Calculated properties

Calculations on the gas-phase reaction InCp3 + H2O → InCp2(OH) + CpH with ωB97M-V//PBE0-D3(BJ) (remark: not checked against measurements) yield a reaction enthalpy at 298 K of 18.7 kJ mol⁻¹, a Gibbs energy change on reaction at 298 K and 1 bar of 16 kJ mol⁻¹, a Gibbs energy change on reaction at 500 K and 1 bar of 13 kJ mol⁻¹ and a Gibbs energy change on reaction at 700 K and 1 bar of 9 kJ mol⁻¹. With r2SCAN-D4//PBE0-D3(BJ), we obtain for the gas-phase reaction SiMe2(NMe2)2 + HF → SiMeF(NMe2)2 + CH4 a reaction enthalpy at 298 K of -170.7 kJ mol⁻¹. Calculations on the gas-phase ligand exchange Pt(CH3)2(cod) + AlH3 → PtH(CH3)(cod) + AlH2(CH3) (cod: 1,5-cyclooctadiene) with PBE0-D3(BJ)//ωB97X-D3(BJ) (remark: not checked against measurements) yield an enthalpy of reaction at 298 K of -40.8 kJ mol⁻¹. Calculations on the gas-phase reaction Rh(acac)(cod) + H2 → RhH(cod) + Hacac (acac: acetylacetonato, cod: 1,5-cyclooctadiene) with r2SCAN-D4//PBE0-D3(BJ) (remark: not checked against measurements) yield a reaction enthalpy at 298 K of 183.6 kJ mol⁻¹. With PBE0-D3(BJ), we obtain for the gas-phase reaction MoOI3 → MoI3 + O (remark: not checked against measurements) a reaction enthalpy at 298 K of 578.1 kJ mol⁻¹ and an entropy change on reaction at a temperature of 298 K and a pressure of 1 bar of 132 J/(mol K). Calculations on the gas-phase reaction Si(OCH3)3(CH2CH2CH3) + SiH3OH → Si(OCH3)2(OSiH3)(CH2CH2CH3) + CH3OH (second reactant: a molecular model of a lone silanol, in its smallest model; surface modeled: silica) with PW6B95-D3(BJ)//ωB97X-D3(BJ) (remark: not checked against measurements) yield an enthalpy of reaction at 298 K of -21.6 kJ mol⁻¹. With ωB97M(2)//PBE0-D3(BJ), we obtain for the gas-phase reaction SiH2Br2 → SiBr2 + H2 a reaction enthalpy at 298 K of 141.2 kJ mol⁻¹. Calculations on the gas-phase reaction Ir(MeCp)(cod) + H2 → IrH(cod) + MeCpH (cod: 1,5-cyclooctadiene) with ωB97M-V//PBE0-D3(BJ) (remark: not checked against measurements) yield a reaction enthalpy at 298 K of 243.7 kJ mol⁻¹, a Gibbs energy change on reaction at 298 K and 1 bar of 220 kJ mol⁻¹, a Gibbs energy change on reaction at 500 K and 1 bar of 203 kJ mol⁻¹ and a Gibbs energy change on reaction at 700 K and 1 bar of 187 kJ mol⁻¹. With ωB97M-V//PBE0-D3(BJ), we obtain for the gas-phase reaction SiCl(CH3)3 → SiCl(CH3)2 + CH3 (remark: not checked against measurements) a reaction enthalpy at 298 K of 397.7 kJ mol⁻¹. With ωB97M-V//PBE0-D3(BJ), we obtain for the gas-phase reaction Ge(tBu)4 → GeH(tBu)3 + Me2C=CH2 (remark: not checked against measurements) a reaction enthalpy at 298 K of 59.2 kJ mol⁻¹, a Gibbs energy change on reaction at 298 K and 1 bar of -7 kJ mol⁻¹, a Gibbs energy change on reaction at 500 K and 1 bar of -50 kJ mol⁻¹ and a Gibbs energy change on reaction at 700 K and 1 bar of -91 kJ mol⁻¹. Calculations on the gas-phase reaction Ru(C2H5)Cp(CO)2 + cyclo[CH2SiH2CH2SiH2] → Ru(CH2SiH2CH2SiH2CH2CH3)Cp(CO)2 (second reactant: a molecular model of a carbosilane ring of two Si; surface modeled: a low-k organosilicate) with PBE0-D3(BJ)//ωB97X-D3(BJ) (remark: not checked against measurements) yield an enthalpy of reaction at 298 K of -87.9 kJ mol⁻¹. Calculations on the gas-phase reaction CH2CHNH2 → CH2CNH + H2 with ωB97M-V//PBE0-D3(BJ) (remark: not checked against measurements) yield a reaction enthalpy at 298 K of 131.4 kJ mol⁻¹.